Simulation summary

Within PBEsol, N incorporated on the O sublattice (N(O)) (next to 1 Fe) in Sr4FeSbO8 (Cmmm) (1 in 16) (remark: not the ground state) is found to have a calculated HOMO-LUMO energy gap ΔE_HL of 0.325 eV.
Within AM05, Pt incorporated on the vanadium sublattice (Pt(V)) in alpha-zinc orthovanadate (1 in 4) is found to have a calculated HOMO-LUMO energy gap ΔE_HL of 0.462 eV.
Within LDA, In12Ga3SiN14 (I-4) is found to have a calculated HOMO-LUMO energy gap ΔE_HL of 0.000 eV.
Ga16BiSe15 (P3m1) was studied in LDA, where its calculated HOMO-LUMO energy gap ΔE_HL equals 0.000 eV.